First-principles data

r2SCAN run on 4H-silicon carbide, (Cl_C + Fᵢ) complex, C(h) site, total magnetization 0 μ_B (q = 0) and 1 μ_B (q = -1), metastable structure at q = 0 (remark: this method missed its lab check) finished: acceptor ionization energy (0/−1) = 2.45 eV, trap depth Ec − Et (0/−1) = 0.16 eV
HISS run on wurtzite aluminum nitride [P6₃mc], (Si_Al + V_N) complex, spin state with total moment 0 μB for defect charge -2 and 1 μB for defect charge -3 (remark: one charge is never the lowest (negative U); this method missed its lab check) finished: trap level Et − Ev (−2/−3) = 5.52 eV, trap depth Ec − Et (−2/−3) = 1.10 eV
HSE06 run on α-aluminum oxide, (La_Al + Si_Al) complex, energetically preferred configuration in each charge state (remark: its two charges lie on unlike sites or axes; not checked against measurements) finished: trap level Et − Ev (+1/−1) = 6.94 eV, pressure coefficient of the energy separation from the VBM up to the (+1/-1) level = 42 meV/GPa, pressure coefficient of EC − ε(+1/-1) = 9 meV/GPa
HSE06 run on baddeleyite-type hafnia, (Sc_Hf + Cuᵢ) complex, spin state with total moment 1 μB for defect charge +1 and 0 μB for defect charge 0 finished: trap level Et − Ev (+1/0) = 2.84 eV, donor ionization energy (+1/0) = 2.88 eV
HSE06 run on rhombohedral BaTiO3 [R3m], Mn on Ti's site (remark: less sure for a partly filled d or f shell; the host's gap is unsure; this method missed its lab check) finished: acceptor ionization energy (0/−1) = 1.84 eV, trap depth Ec − Et (0/−1) = 2.32 eV, trap level Et − Ev (−1/−2) = 2.19 eV, trap depth Ec − Et (−1/−2) = 1.97 eV
r2SCAN run on cubic zinc sulphide, Sc_Zn, energetically preferred configuration in each charge state (remark: not checked against measurements) finished: trap level Et − Ev (+1/0) = 2.63 eV, pressure coefficient of the energy separation from the VBM up to the (+1/0) level = -10 meV/GPa, pressure coefficient of EC − ε(+1/0) = 68 meV/GPa; vs experiment: ZnS (phase not stated): defect level below the conduction band = 0.35 eV (for Sc, donor, on Zn site)
DD-RSH-CAM run on ZrSiO4 [I41/amd], Rh on Si's site (remark: less sure for a partly filled d or f shell; a charge may not be stable) finished: trap level Et − Ev (−3/−4) = 7.23 eV, trap depth Ec − Et (−3/−4) = 0.77 eV
DD-r2SCAN run on zinc-blende InP [F-43m], Au on In's site, in its lowest form at each charge (remark: the spin is unsure) finished: acceptor ionization energy (0/−1) = 0.52 eV, pressure coefficient of the energy separation from the VBM up to the (0/-1) level = -1 meV/GPa, pressure coefficient of EC − ε(0/-1) = 89 meV/GPa
DD-r2SCAN run on wurtzite gallium nitride, (B_Ga + Mn_Ga) complex, energetically preferred configuration in each charge state (remark: not checked against measurements) finished: trap level Et − Ev (+1/0) = 1.08 eV, pressure coefficient of the energy separation from the VBM up to the (+1/0) level = 10 meV/GPa, pressure coefficient of EC − ε(+1/0) = 28 meV/GPa
r2SCAN with HSE06 band edges run on cubic ordered Mg₀.₂₅Zn₀.₇₅Se [P4̄3m], C_Mg, alloy with ordered site occupancies (remark: the host's gap may be too narrow) finished: trap level Et − Ev (+2/+1) = 0.91 eV, trap depth Ec − Et (+2/+1) = 1.73 eV
HSE06 run on orthorhombic ordered Mg₀.₅Zn₀.₅O [Pmc2₁], Re_Zn, alloy with ordered site occupancies (remark: spin-orbit coupling matters here, and is left out; less sure for a partly filled d or f shell; the host's gap may be too narrow) finished: trap level Et − Ev (+3/+2) = 2.14 eV, trap depth Ec − Et (+3/+2) = 1.73 eV
r2SCAN with HSE06 band edges run on hexagonal lanthana [P3̄m1], Ga_La (remark: r2SCAN misplaces the host's 4f levels; the carriers may be the host's own; a charge may not be stable; the host's gap may be too narrow; the carriers probably lie mostly on the host's atoms) finished: trap level Et − Ev (+2/0) = 0.98 eV, trap depth Ec − Et (+2/0) = 4.30 eV
HISS run on monoclinic IGZO [P2/m], (Hf_In + Oᵢ) complex, ordered cation arrangement, at the In site with 6 O nearest neighbours, mean distance 2.19 Å, net magnetization 1 μB in charge state 0 and 0 μB in charge state -1 (remark: one charge is never the lowest (negative U); this method missed its lab check) finished: acceptor ionization energy (0/−1) = 2.81 eV, trap depth Ec − Et (0/−1) = 1.23 eV
HSE06 run on α-arsenic selenide, Rh_As, site 4e (3 × Se, mean bond length 2.42 Å) (remark: less sure for a partly filled d or f shell; a charge may not be stable) finished: trap level Et − Ev (+2/0) = 0.09 eV, trap depth Ec − Et (+2/0) = 1.95 eV, trap level Et − Ev (−1/−2) = 1.87 eV, trap depth Ec − Et (−1/−2) = 0.17 eV, trap level Et − Ev (−2/−4) = 1.94 eV, trap depth Ec − Et (−2/−4) = 0.10 eV
r2SCAN+rVV10 on r2SCAN geometries run on Co_i in amorphous TiSi₂O₆, average of the lowest-energy sites of the cells (remark: not checked against measurements; a learned potential made the glass; charge or spin leaves the guest in some cells) finished: trap level Et − Ev (+2/+1) = 2.36 eV, trap level Et − Ev (+1/0) = 3.20 eV
r2SCAN run on cubic yttria [Ia3̄], Co_Y, at the Y site with 6 O neighbors (average distance 2.28 Å), spin moment 6 μB in the +2 charge state and 5 μB in the +1 charge state, with the +1 charge state in a metastable structure (remark: the same atoms are lower as another defect; the spin is unsure; one charge would lose its carrier to a band; this method missed its lab check) finished: trap level Et − Ev (+2/+1) = -0.04 eV, trap depth Ec − Et (+2/+1) = 4.71 eV
HSE06 run on c-silicon, (Sb_Si + Siᵢ) complex, net spin moment: 0 μB for charge +1, 1 μB for charge 0, metastable defect configuration for charge +1 (remark: it has rearranged away from the named sites) finished: trap level Et − Ev (+1/0) = 0.18 eV, donor ionization energy (+1/0) = 0.96 eV
DD-RSH-CAM + a hydrogenic model with r2SCAN's band mass run on rock-salt lead selenide, Nᵢ (remark: a lower state may be missing; spin-orbit coupling matters here, and is left out; this method missed its lab check) finished: acceptor ionization energy (0/−1) = 0.00 eV, trap depth Ec − Et (0/−1) = 0.54 eV
r2SCAN run on quartz (silica) [P3₂21], (Zr_Si + Zr_Si) complex, spin state with total moment 1 μB for defect charge +1 and 0 μB for defect charge 0 (remark: it has rearranged away from the named sites; the pair isn't bound at some charges; this method missed its lab check) finished: trap level Et − Ev (+1/0) = 0.01 eV, donor ionization energy (+1/0) = 6.60 eV
DD-r2SCAN run on diamond-cubic germanium [Fd3̄m], (C_Ge + P_Ge) complex, spin state with total moment 0 μB for defect charge +1 and 1 μB for defect charge 0 (remark: the pair isn't bound at some charges) finished: trap level Et − Ev (+1/0) = 0.27 eV, donor ionization energy (+1/0) = 0.43 eV
r2SCAN with HSE06 band edges run on cubic ordered Ga₀.₈₇₅Al₀.₁₂₅As [F4̄3m], H_As, ordered alloy, 16e, Ga×4 at 2.46 Å on average (remark: spin-orbit coupling matters here, and is left out) finished: trap level Et − Ev (+2/0) = 0.55 eV, trap depth Ec − Et (+2/0) = 0.93 eV, trap level Et − Ev (0/−2) = 1.09 eV, trap depth Ec − Et (0/−2) = 0.40 eV